Computed values

formula	symmetry	case	functional	remark	result
Sc$_3$Zr$_3$MnAs$_2$	P31m	point defect $\mathrm{Ta_{Zr}}$, 1 in 9	HSE06	-	N(E) within ~0.4 eV of E$_F$ 0.630 states/eV per atom
Y$_2$AuCuSi$_2$	P-6m2	point defect $\mathrm{Pt_{Cu}}$, 1 in 4	LDA	-	N(E) within ~0.4 eV of E$_F$ 0.471 states/eV per atom
MnFe$_3$Si$_8$	P4/mmm	point defect $\mathrm{As_{Si}}$ (site 1 of 4), 12.5% As	r2SCAN	-	N(E) within ~0.4 eV of E$_F$ 0.361 states/eV per atom; spin polarization near the Fermi level -9.29 %; cell spin magnetic moment 0.192 Bohr magnetons; largest local magnetic moment (spin contribution) 0.644 Bohr magnetons
NiAuSn6	C2/m	-	HSE06	-	N(E) within ~0.4 eV of E$_F$ 0.420 states/eV per atom
9R-barium ruthenate	R-3m	point defect $\mathrm{Zn_{Ru}}$ (site 2 of 2), 1 in 6	r2SCAN+SOC	-	N(E) within ~0.4 eV of E$_F$ 0.585 states/eV per atom
C11b Ti$_2$Pd	-	-	HSE06	-	N(E) within ~0.4 eV of E$_F$ 0.497 states/eV per atom
Fe$_7$CoB$_4$	Amm2	point defect $\mathrm{Cu_{Fe}}$ (site 2 of 5), 1 in 21	PBEsol	-	N(E) within ~0.4 eV of E$_F$ 0.840 states/eV per atom; spin polarization near the Fermi level -13.27 %; cell spin magnetic moment 35.86 Bohr magnetons; largest local magnetic moment (spin contribution) 1.881 Bohr magnetons
RuRhPt2Al4	P4mm	-	optB88-vdW	-	N(E) within ~0.4 eV of E$_F$ 0.290 states/eV per atom
NbCr$_6$SnGe$_5$	P-6m2	-	TM	-	N(E) within ~0.4 eV of E$_F$ 0.926 states/eV per atom
Sr$_2$AuGe$_3$	Fmmm	point defect $\mathrm{Ga_{Ge}}$ (site 2 of 2), 1 in 12	r2SCAN+SOC	-	N(E) within ~0.4 eV of E$_F$ 0.258 states/eV per atom
h-ditungsten trinitride	-	point defect $\mathrm{F_{N}}$ (6-fold site), 4.17% F	optB88-vdW	-	N(E) within ~0.4 eV of E$_F$ 0.376 states/eV per atom
Y$_4$SnBi$_2$	I-42d	neutral point defect $\mathrm{Y_{i}}$, 28-atom cell	AM05	-	N(E) within ~0.4 eV of E$_F$ 0.855 states/eV per atom
Hf$_4$ZnN$_2$	P2$_1$/m	neutral point defect $\mathrm{Vac_{Hf}}$ (3-fold site), 28-atom cell	HSE06	-	N(E) within ~0.4 eV of E$_F$ 0.303 states/eV per atom
Ti$_2$Ir$_9$Ni	P4/mmm	neutral point defect $\mathrm{Ir_{Ti}}$, 48-atom cell	PBEsol	-	N(E) within ~0.4 eV of E$_F$ 0.939 states/eV per atom
Sr$_2$ScPt$_4$Zn$_3$	P-4m2	-	r2SCAN	-	N(E) within ~0.4 eV of E$_F$ 0.412 states/eV per atom
Y$_6$As$_5$S	C2/m	-	WC	-	N(E) within ~0.4 eV of E$_F$ 0.180 states/eV per atom
GeSi3C3Sn	Pm	Sb substituting for Sn, 1 in 4	PBEsol	-	N(E) within ~0.4 eV of E$_F$ 0.120 states/eV per atom
Ca2Au3InAl4	P-4m2	-	BEEF-vdW	-	N(E) within ~0.4 eV of E$_F$ 0.421 states/eV per atom
Y$_5$Ge$_3$	P6$_3$/mcm	-	r2SCAN+SOC	-	N(E) within ~0.4 eV of E$_F$ 0.528 states/eV per atom
Ba2CuGeSi2	Fmmm	neutral Ge-on-Si antisite, 24-atom cell	r2SCAN	-	N(E) within ~0.4 eV of E$_F$ 0.302 states/eV per atom
Zr$_7$TiN$_8$	P4/mmm	neutral point defect $\mathrm{B_{i}}$, 32-atom cell	r2SCAN+SOC	-	N(E) within ~0.4 eV of E$_F$ 0.297 states/eV per atom
RhSi$_2$	C2/m	point defect $\mathrm{Pt_{Rh}}$, 1 in 12	r2SCAN	doubtful	N(E) within ~0.4 eV of E$_F$ 0.218 states/eV per atom
HfMoSi	P31m	-	PBEsol	-	N(E) within ~0.4 eV of E$_F$ 0.854 states/eV per atom
Ba$_2$IrMnO$_6$	Fm-3m	-	LDA	-	N(E) within ~0.4 eV of E$_F$ 0.659 states/eV per atom; spin polarization near the Fermi level 46.58 %; largest local magnetic moment (spin contribution) 3.165 Bohr magnetons
LaHfNbN$_3$	P2$_1$/m	neutral point defect $\mathrm{Hf_{Nb}}$, 24-atom cell	r2SCAN+SOC	-	N(E) within ~0.4 eV of E$_F$ 0.299 states/eV per atom
CaPd$_3$Au$_2$	P6/mmm	point defect $\mathrm{La_{Ca}}$, 1 in 6	HSE06	-	N(E) within ~0.4 eV of E$_F$ 0.331 states/eV per atom
Mg$_3$Y$_3$PdGa$_2$	P31m	point defect $\mathrm{Ca_{Y}}$, 1 in 9	HSE06	-	N(E) within ~0.4 eV of E$_F$ 0.601 states/eV per atom
Mg$_2$VO$_4$	Fd-3m	point defect $\mathrm{Ni_{V}}$, 1 in 4	PBEsol+SOC	-	N(E) within ~0.4 eV of E$_F$ 0.397 states/eV per atom; cell spin magnetic moment 3.664 Bohr magnetons; largest local magnetic moment (spin contribution) 1.673 Bohr magnetons; largest single-atom μ$_{orb}$ (magnitude) 0.223 Bohr magnetons
MgIrCuAl	F-43m	point defect $\mathrm{Pd_{Ir}}$, 1 in 8	r2SCAN	doubtful	N(E) within ~0.4 eV of E$_F$ 0.357 states/eV per atom
Ca$_2$Cu$_4$GaSi$_3$	P-4m2	neutral point defect $\mathrm{Vac_{Cu}}$ (site 3 of 3), 30-atom cell	r2SCAN+SOC	-	N(E) within ~0.4 eV of E$_F$ 0.372 states/eV per atom
V$_4$Ru$_4$Ir$_5$	I4/m	-	r2SCAN	-	N(E) within ~0.4 eV of E$_F$ 0.851 states/eV per atom
HfMo$_2$CrN$_4$	Pm	neutral point defect $\mathrm{Vac_{N}}$ (site 4 of 8), 32-atom cell	PBEsol	-	N(E) within ~0.4 eV of E$_F$ 0.451 states/eV per atom; cell spin magnetic moment 0.093 Bohr magnetons; largest local magnetic moment (spin contribution) 1.747 Bohr magnetons